First-principles data

formula  symmetry  method  calculated minimum direct band gap [eV]
hexagonal lithium zinc antimonide  -  SCAN  0.403
C4Ge2HfSi5  Pmm2  GFN1-xTB (tight binding)  0.240